We ran DFT (r2SCAN) on Ba2La2ZnW2O12 [R-3] and found that its Ba RMS displacement per axis at 0 K is 0.038 angstrom, its La RMS displacement per axis at 0 K is 0.034 angstrom, its Zn RMS displacement per axis at 0 K is 0.041 angstrom, its W RMS displacement per axis at 0 K is 0.027 angstrom and its O RMS displacement per axis at 0 K is 0.060 angstrom.
We ran DFT (r2SCAN) on Sc4AsTe3 [Cmmm] and found that its Sc RMS displacement per axis at 0 K is 0.051 angstrom, its As RMS displacement per axis at 0 K is 0.042 angstrom and its Te RMS displacement per axis at 0 K is 0.038 angstrom.
We ran DFT (r2SCAN) on MgNi3B2 [P6_422] and found that its Mg RMS displacement per axis at 0 K is 0.055 angstrom, its Ni RMS displacement per axis at 0 K is 0.038 angstrom and its B RMS displacement per axis at 0 K is 0.058 angstrom.
When La2SnO2S3 [Pnma] is calculated with DFT (r2SCAN), the La RMS displacement per axis at 0 K is 0.034 angstrom, the Sn RMS displacement per axis at 0 K is 0.038 angstrom, the O RMS displacement per axis at 0 K is 0.058 angstrom and the S RMS displacement per axis at 0 K is 0.058 angstrom.
When SrIr2Ge2 [I4/mmm] is calculated with DFT (r2SCAN), the Sr RMS displacement per axis at 0 K is 0.040 angstrom, the Ir RMS displacement per axis at 0 K is 0.029 angstrom and the Ge RMS displacement per axis at 0 K is 0.037 angstrom.
When AgZnCr4S8 [F-43m] is calculated with DFT (r2SCAN), the Ag RMS displacement per axis at 0 K is 0.043 angstrom, the Zn RMS displacement per axis at 0 K is 0.046 angstrom, the Cr RMS displacement per axis at 0 K is 0.044 angstrom and the S RMS displacement per axis at 0 K is 0.049 angstrom.
When half-Heusler VCoSn is calculated with DFT (r2SCAN), the V RMS displacement per axis at 0 K is 0.041 angstrom, the Co RMS displacement per axis at 0 K is 0.038 angstrom and the Sn RMS displacement per axis at 0 K is 0.033 angstrom.
We ran DFT (r2SCAN) on TbAl3(BO3)4 [R32] and found that its Tb RMS displacement per axis at 0 K is 0.032 angstrom, its Al RMS displacement per axis at 0 K is 0.042 angstrom, its B RMS displacement per axis at 0 K is 0.049 angstrom and its O RMS displacement per axis at 0 K is 0.052 angstrom.